Computed values

DFT (r2SCAN) gives the (010) surface of NiCu5Al4 (Cm) (8.1 Å film) a computed VBM–CBM gap of 0.00 eV. DFT (r2SCAN) predicts that the (100) facet of Co1 Cu2 Zr1 (I4/mmm, tetragonal) (3.6 Å thick layer) has an electron work function of 3.61 eV. DFT (r2SCAN) predicts that the neutral V_Al defect (next to 6 Al, 4 Co and 4 Ru) in Al6 Co3 Ni1 Ru2 (Pmmm, orthorhombic) (24-atom cell, chemical potentials of the pure elements) has an E_f of 4.41 eV. r²SCAN-L gives Co3 Ir2 Pt1 (P4/mmm, tetragonal) a net magnetic moment μ of 0.63 μB/atom. SOGGA gives the F_C defect in C1 Hf1 S1 Zr1 (P-6m2, hexagonal) (substitution level 1/8) (remark: doubtful: it includes the strain energy of another functional's geometry) an energy of substitution of 0.24 eV. DFT (r2SCAN) predicts that the neutral Ru_Au defect in Au2 Ru1 Y3 (P4/mmm, tetragonal) (24-site supercell) has a mean outward relaxation of the nearest neighbours around the defect of -0.035 angstrom and a largest displacement of a host atom of 0.065 angstrom. TM gives the neutral Si_i defect in Se3 Si1 Te3 Y8 (R-3m, rhombohedral) (30-site supercell) a D(E) averaged from about 0.4 eV below to about 0.4 eV above EF of 0.423 states/eV per atom. PBEsol+DMFT predicts that the Mg_Si defect in Cu1 O3 Si1 (Pmma, orthorhombic) (25% Mg-doped) (remark: not the ground state) has a largest paramagnetic-state d-shell local moment at long times of 0.444 μB and a max. d-shell μ_inst of 0.888 μB.